Q: What does DFT-r2SCAN give for MnCo2Ir6 (space group Cmcm)?
A: The ΔE_f is -0.03 eV atom⁻¹.

Task: estimate the DFT-r2SCAN result for a (121)-oriented surface of Cr₃BO₆ (space group #62).
Answer: γ_surf 1.77 J/m2

Task: estimate the DFT-r2SCAN result for a (001)-oriented surface of GaOsMo₅Si (space group #99) (remark: on the Si side of (001), nearest to Si).
Answer: r2SCAN E_act for H₂O_ads dissociation 0.03 eV and energy of the H₂O dissociation transition state with the r2SCAN functional -0.81 eV

Q: What does DFT-r2SCAN give for Ag₃O (space group #162)?
A: The shear modulus is 31 GPa and the tensile modulus is 86 GPa.

Q: What does DFT-r2SCAN give for GaInO₂ (space group #155)?
A: The V/N is 14.8 Å³ per atom.

Q: What does DFT-r2SCAN give for ScAl (space group R-3m) (remark: the magnetic order is undecided)?
A: The largest site-resolved magnetic moment is 0.22 Bohr magnetons, the J_s is 0.08 T, the abs((N_↑ − N_↓)/(N_↑ + N_↓)) at E_F is 16 % and the energy gain of the FM state over the most stable alternative spin configuration is 1 meV per magnetic atom.

Q: What does r2SCAN+rVV10 give for rock-salt HfC (space group #225)?
A: The shear modulus is 198 GPa and the tensile modulus is 470 GPa.
As measured, it has a shear modulus of 186 GPa (average shear modulus) and a Young's modulus of 424.4 GPa (ceramic, 298 K, sample density 11.94 g/cm3).

Task: estimate the r2SCAN+U result for V₄In₃NiO₁₆ (space group #2) (remark: the magnetic order is undecided).
Answer: largest site-resolved magnetic moment 1.05 Bohr magnetons, J_s 0.04 T and energy gain of the FM state over the most stable alternative spin configuration -1 meV per magnetic atom

Task: estimate the r2SCAN+U result for W₃MnO₁₂ (space group #2) (element: O).
Answer: surface V_O formation energy -0.39 eV

Q: What does DFT-r2SCAN give for ThZn₂K₂Se₃S₂ (space group #63)?
A: The V/N is 27.8 Å³ per atom.

Q: What does r2SCAN+rVV10 give for NbTl₃S₄ (space group #217)?
A: The ΔE_f is -0.77 eV atom⁻¹.

Q: What does r2SCAN+rVV10 give for a (110)-oriented surface of PtCs₂Te₂ (space group #71)?
A: The ionization energy is 2.96 eV.

Q: What does DFT-r2SCAN give for V₆Pb₈BaO₂₄ (space group #164)?
A: The mass density is 7.23 g/cc, the decomposition energy (negative if stable) is 18 meV atom⁻¹ and the crystal binding energy relative to isolated atoms is 5.26 eV atom⁻¹.

Q: What does r2SCAN+D4 give for V₃O₇ (space group #14)?
A: The shear modulus is 13 GPa and the tensile modulus is 32 GPa.

Task: estimate the DFT-r2SCAN result for Hf₂O₉As₂ (space group #64).
Answer: mass density 5.89 g/cc, decomposition energy (negative if stable) 15 meV atom⁻¹ and crystal binding energy relative to isolated atoms 5.85 eV atom⁻¹

Task: estimate the DFT-r2SCAN result for KLa4AsTe4 (space group R-3m).
Answer: shear modulus 24 GPa and tensile modulus 60 GPa

Q: What does r2SCAN+U give for TiAlGdO₅ (space group #2)?
A: The shear modulus is 84 GPa and the tensile modulus is 217 GPa.

Q: What does DFT-r2SCAN give for Pd₂Tl₂O₇ (space group #227)?
A: The ΔE_f is -0.72 eV atom⁻¹.

Task: estimate the DFT-r2SCAN result for AlGaHfGe (space group #119).
Answer: V/N 16.9 Å³ per atom

Task: estimate the r2SCAN+rVV10 result for Mg₆GeTe₈ (space group #111).
Answer: mass density 4.07 g/cc and crystal binding energy relative to isolated atoms 3.13 eV atom⁻¹

Q: What does HSE06, as a correction to r2SCAN+rVV10 give for the (001) surface of GeSi2O6 (space group C2)?
A: The ionisation potential at the HSE06 level is 9.74 eV and the electron affinity χ calculated with HSE06 is 2.94 eV.

Q: What does DFT-r2SCAN give for GaAgSiS₄ (space group #82)?
A: The shear modulus is 22 GPa and the tensile modulus is 57 GPa.

Q: What does r2SCAN+rVV10 give for SnCdAs₂ (space group #55)?
A: The V/N is 28.3 Å³ per atom.

Task: estimate the DFT-r2SCAN result for Ru₁₃Ti₈Ge₇ (space group #160) (remark: the magnetic order is undecided).
Answer: largest site-resolved magnetic moment 1.19 Bohr magnetons, J_s 0.06 T, abs((N_↑ − N_↓)/(N_↑ + N_↓)) at E_F 77 % and energy gain of the FM state over the most stable alternative spin configuration 0.0 meV per magnetic atom

Q: What does DFT-r2SCAN give for the (100) surface of Co2Si (space group Pnma)?
A: The workfunction is 4.43 eV.

Task: estimate the DFT-r2SCAN result for a (310)-oriented surface of TaCaAsO₆ (space group #33).
Answer: γ_surf 0.93 J/m2

Task: estimate the DFT-r2SCAN result for Zr4Au2C3 (space group P4/mmm).
Answer: V/N 15.4 Å³ per atom

Q: What does DFT-r2SCAN give for a (310)-oriented surface of MoTi (space group #221)?
A: The workfunction is 3.72 eV.

Task: estimate the DFT-r2SCAN result for HgAs₂O₆ (space group #162).
Answer: bulk modulus B 146 GPa

Q: What does DFT-r2SCAN give for La₂OTe₂ (space group #72)?
A: The V/N is 28.5 Å³ per atom.

Q: What does an estimate of Ce³⁺'s light (r2SCAN+U ΔSCF and a learned potential's force constants, scaled to measurement) give for BaInI3 (space group Pnma)?
A: The estimated E_em (Ce³⁺, 5d→4f) is 3.00 eV.

Q: What does r2SCAN+rVV10 give for Ag₂BaSiS₄ (space group #23)?
A: The mass density is 4.67 g/cc, the decomposition energy (negative if stable) is -25 meV atom⁻¹ and the crystal binding energy relative to isolated atoms is 4.28 eV atom⁻¹.